r²SCAN gives tetragonal Y<sub>2</sub>Pt<sub>4</sub>GaSn<sub>3</sub> [P-4m2] an E<sub>f</sub> of -0.9 eV/atom. r²SCAN+rVV10 predicts that RbKWS4 [P21/m] has a Bader volume averaged over Rb sites of 28.0 Å³, a Bader volume averaged over K sites of 20.8 Å³, a Bader volume averaged over W sites of 15.1 Å³ and a Bader volume averaged over S sites of 34.3 Å³. r²SCAN gives tetragonal TaCuGa [I4/mmm] a Bader volume averaged over Ta sites of 16.1 Å³, a Bader volume averaged over Cu sites of 12.6 Å³ and a Bader volume averaged over Ga sites of 15.2 Å³. r²SCAN predicts that monoclinic V<sub>2</sub>Ni<sub>3</sub>Rh<sub>4</sub> [C2/m] has a magnetization M of 0.2 Bohr magnetons per atom. r²SCAN gives cubic LaYC<sub>3</sub> [I2<sub>1</sub>3] a Drude plasma frequency of 1.28 eV, a r.m.s. Fermi speed of 1.85 ×10⁵ m/s and a figure of merit ρ<sub>0λ</sub> of 61.7 ×10⁻¹⁶ Ω m². r²SCAN+rVV10 gives monoclinic K<sub>2</sub>SrMgCl<sub>6</sub> [P2<sub>1</sub>/c] an energy separation between the two highest valence bands of 0.00 eV. r²SCAN gives cubic Fe<sub>2</sub>GaSi [Pm-3m] a L* value of 76, an a* value of 1, a color parameter b* of 8 and a chroma (C*<sub>ab</sub>) of 8. r²SCAN predicts that orthorhombic ErCoSi [Pnma] has an erbium 5d occupation number per atom of 2.3, a centre of gravity of the occupied Er 5d states with respect to the Fermi energy of -2.66 eV, a cobalt 3d occupation number per atom of 7.9, a centre of gravity of the occupied Co 3d states with respect to the Fermi energy of -1.88 eV, a silicon 3p occupation number per atom of 3.1 and a centre of gravity of the occupied Si 3p states with respect to the Fermi energy of -3.06 eV. r²SCAN+U predicts that triclinic Fe<sub>2</sub>Ti<sub>3</sub>Sn(PO<sub>4</sub>)<sub>6</sub> [P1] has an effective DOS N<sub>v</sub> (T = 300 K) of 1e+21 per cm³, a separation of the two highest valence bands in the VBM spin channel of 0.02 eV and a depth of the opposite-spin valence-band top below the VBM of 2.67 eV. r²SCAN gives Sc5CuAg4 [P4/mmm] a reflectance dip wavelength of 520 nm and a reflectance at the dip minimum of 32 %. r²SCAN gives Y6PtSe5 [C2/m] a R at λ = 450 nm of 19 %, a R at λ = 550 nm of 31 %, a R at λ = 633 nm of 41 % and a R at λ = 650 nm of 43 %. r²SCAN+rVV10 shifted to the HSE06 gap predicts that C8H15F6N2P [P21/m] has a direct-transition absorption onset at α = 1 × 10⁴ cm⁻¹ of 6.40 eV, a computed offset of the absorption onset above the band gap of 0.00 eV, a direct-transition absorption onset at α = 10 × 10⁴ cm⁻¹ of 6.41 eV, a direct contribution to the absorption coefficient at 589 nm of 0.00 per μm and a η<sub>max</sub> of an ideal 0.5 μm thick solar cell (direct transitions only) of 0.0 %. r²SCAN+U predicts that LiCu2UCl8 [#2] has a magnitude of the Cu spin magnetic moment with spin-orbit coupling of 0.36 Bohr magnetons, a magnitude of the U spin magnetic moment with spin-orbit coupling of 1.74 Bohr magnetons and a net spin moment with SOC of 0.91 μB per formula unit. r²SCAN gives orthorhombic MgRhGe [Pnma] a density of states at the Fermi level of 0.38 per eV per atom. r²SCAN predicts that monoclinic Rh<sub>2</sub>CuAl<sub>8</sub> [C2/m] has a stiffness matrix element C<sub>11</sub> of 224 GPa, a stiffness matrix element C<sub>12</sub> of 87.1 GPa, a stiffness matrix element C<sub>13</sub> of 90.8 GPa, a stiffness matrix element C<sub>22</sub> of 184 GPa, a stiffness matrix element C<sub>23</sub> of 91.3 GPa and a stiffness matrix element C<sub>33</sub> of 236 GPa. r²SCAN+rVV10 gives triclinic C<sub>13</sub>H<sub>10</sub>ClNO [P-1] a carbon 2p occupation number per atom of 2.8, a DOS-weighted average of E − E<sub>VBM</sub> over occupied C 2p states of -4.74 eV, a hydrogen 1s occupation number per atom of 0.7, a DOS-weighted average of E − E<sub>VBM</sub> over occupied H 1s states of -5.89 eV, an oxygen 2p occupation number per atom of 4.7 and a DOS-weighted average of E − E<sub>VBM</sub> over occupied O 2p states of -3.09 eV. r²SCAN + spin-orbit coupling predicts that orthorhombic SrIn<sub>4</sub>S<sub>7</sub> [Pmmn] has a magnitude of the valence-band spin splitting of 0.00 meV, a spin-splitting coefficient α<sub>VB</sub> of 0.00 eV Å, a conduction-band spin splitting Δ<sub>c</sub> of 0.00 meV and a conduction-band spin-splitting constant α of 0.00 eV Å. r²SCAN predicts that tetragonal NiPd<sub>6</sub>Sn [P4/mmm] has a tin 5p occupation number per atom of 2.4 and a centre of gravity of the occupied Sn 5p states with respect to the Fermi energy of -4.29 eV. r²SCAN gives orthorhombic SrScCu<sub>10</sub> [Pmmm] a compression modulus of 108 GPa. r²SCAN predicts that orthorhombic FrY<sub>2</sub>CuS<sub>4</sub> [Cmcm] has a conduction-band effective mass along a of 0.32 m_e, an electron effective mass along [010] of 1.1 m_e and an electron effective mass along c of 1.7 m_e. r²SCAN + spin-orbit coupling gives triclinic C<sub>4</sub>H<sub>8</sub>N<sub>16</sub>O<sub>2</sub> [P-1] a magnitude of the valence-band spin splitting of 0.00 meV, a spin-splitting coefficient α<sub>VB</sub> of 0.00 eV Å, a conduction-band spin splitting Δ<sub>c</sub> of 0.00 meV and a conduction-band spin-splitting constant α of 0.00 eV Å. r²SCAN+rVV10 predicts that orthorhombic Ag<sub>2</sub>SiTe<sub>3</sub> [Imm2] has an E<sub>f</sub> of 0.0 eV/atom. r²SCAN+U predicts that rhombohedral In<sub>2</sub>GaVO<sub>6</sub> [R3] has a computed direct band gap of 1.30 eV. r²SCAN + spin-orbit coupling gives cubic TlAg<sub>3</sub>HfTe<sub>4</sub> [P-43m] a valence-band split-off energy of 0.26 eV, a magnitude of the valence-band spin splitting of 4 meV, a conduction-band spin splitting Δ<sub>c</sub> of 110 meV and a conduction-band spin-splitting constant α of 0.72 eV Å. r²SCAN gives triclinic Mg<sub>3</sub>In<sub>2</sub>Ga<sub>2</sub> [P-1] a V<sub>zz</sub>(In) of 6.25 ×10²¹ V/m², an electric field gradient asymmetry η at the indium nucleus of 0.75, a magnitude of C<sub>Q</sub>(In) of 117 MHz, a highest In NQR frequency of 18.5 MHz, a V<sub>zz</sub>(Ga) of -5.60 ×10²¹ V/m² and an electric field gradient asymmetry η at the gallium nucleus of 0.75. r²SCAN gives tetragonal FeZn<sub>2</sub>Al [I4/mmm] a compression modulus of 120 GPa. r²SCAN predicts that Ti5Se8 [C2/m] has an average QTAIM charge of Ti of 1.60 e and an average QTAIM charge of Se of -1.00 e. r²SCAN+rVV10 gives monoclinic Cs<sub>3</sub>AlS<sub>3</sub> [P2<sub>1</sub>/c] a V<sub>zz</sub>(Al) of 1.82 ×10²¹ V/m², an electric field gradient asymmetry η at the aluminum nucleus of 0.51, a magnitude of C<sub>Q</sub>(Al) of 6.47 MHz and a highest Al NQR frequency of 1.85 MHz. r²SCAN gives orthorhombic CuInHfTe<sub>2</sub>S [Cmcm] a magnitude of C<sub>Q</sub>(In) of 107 MHz, a highest In NQR frequency of 17.8 MHz, a V<sub>zz</sub>(Hf) of -6.91 ×10²¹ V/m², an electric field gradient asymmetry η at the hafnium nucleus of 0.19, a magnitude of C<sub>Q</sub>(Hf) of 563 MHz and a highest Hf NQR frequency of 120 MHz. r²SCAN gives orthorhombic HfOsSi [Ima2] a Drude plasma frequency of 2.46 eV, a r.m.s. Fermi speed of 3.86 ×10⁵ m/s, a figure of merit ρ<sub>0λ</sub> of 33.9 ×10⁻¹⁶ Ω m², a minimum unscreened plasma frequency of 1.60 eV, a maximum plasma frequency of 3.57 eV and a ρ<sub>0λ</sub> along the best axis of 18.0 ×10⁻¹⁶ Ω m². r²SCAN+rVV10 predicts that triclinic C<sub>18</sub>H<sub>38</sub>Cl<sub>4</sub>CrO<sub>4</sub>Zn<sub>2</sub> [P-1] has a stiffness matrix element C<sub>24</sub> of -1.5 GPa, a stiffness matrix element C<sub>25</sub> of -1.8 GPa, a stiffness matrix element C<sub>26</sub> of 2.5 GPa, a stiffness matrix element C<sub>34</sub> of -3.1 GPa, a stiffness matrix element C<sub>35</sub> of 2.2 GPa and a stiffness matrix element C<sub>36</sub> of -1.5 GPa. r²SCAN gives hexagonal Eu<sub>2</sub>PtSi<sub>3</sub> [P6/mmm] a density of states at the Fermi level of 0.81 per eV per atom.